Calculated properties

UCu<sub>2</sub>P<sub>2</sub>O<sub>10</sub> (space group C2/m), (010) in-plane biaxial strain of +2% / PBEsol / d<sub>max</sub> from O to its first coordination shell: 1.812 Å / perpendicular strain ε<sub>⊥</sub> along the (010) normal: -1.472 %
SnGe<sub>2</sub>SiO<sub>8</sub> (space group Cmmm) / rigid-ion Morse (force field) / min. optical phonon freq. at Γ (imag. as negative): 120.2 cm^-1
TiPt<sub>3</sub>S<sub>3</sub>Te<sub>4</sub>Se (space group Cm), (100) in-plane biaxial strain of +2.4% / r²SCAN+D3(BJ) / density of states within about 0.4 eV of the Fermi energy: 0.297 states/eV per atom / strain energy: 10.63 meV/atom / average in-plane stress (σ<sub>xx</sub> + σ<sub>yy</sub>)/2 (tensile > 0): 3.095 GPa
Pb<sub>4</sub>Sn<sub>4</sub>SeTe<sub>7</sub> (space group R3m) / r²SCAN / cell length a: 4.531 Å / c-axis lattice parameter: 88.81 Å / density ρ: 7.182 g/cc / mean nearest-neighbour distance: 3.171 Å / distance from tin to the closest atom in its first coordination shell: 3.162 Å / d<sub>max</sub> from Sn to its first coordination shell: 3.216 Å
A15 V3Si (space group Pm-3n), +1% uniaxial strain along [110], other dimensions held / PBEsol / density of states within about 0.2 eV of the Fermi energy: 1.520 states/eV per atom / strain energy: 0.990 meV/atom / uniaxial stress σ (positive in tension): 2.850 GPa
MgZnO<sub>2</sub> (space group Pm) / r²SCAN / theoretical electronic band gap: 2.5 eV; vs lab value: Mg0.5Zn0.5O (alloy): band gap = 4.5 eV (film, metastable solid solution)
YGaO3 (space group R3c) / r²SCAN / average volume per atom: 11 Å3/atom
Ag<sub>7</sub>Al (space group Fm-3m) / HISS / theoretical electronic band gap: 0.0 eV
TiRh (space group P4/mmm), -1.5% uniaxial strain along [001] / TM / mean magnitude of the group velocity on the Fermi surface: 3.405 10⁵ m/s / strain energy: 0.856 meV/atom / uniaxial stress σ (positive in tension): -1.383 GPa
Na3BrI2 (space group Imm2) / r²SCAN / average volume per atom: 41 Å3/atom
MgPdGa (space group I4mm) / HSE06 (remark: doubtful: it includes the strain energy of another functional's geometry) / heat of formation: -0.7 eV atom⁻¹
Cu<sub>3</sub>IrIn<sub>8</sub> (space group Pm-3m) / PET-OMat-S (machine-learned potential) / longitudinal wave velocity of the polycrystalline aggregate: 3.300 km s⁻¹ / v<sub>t</sub> (polycrystal): 1.658 km s⁻¹ / θ<sub>D</sub>^el: 198.3 K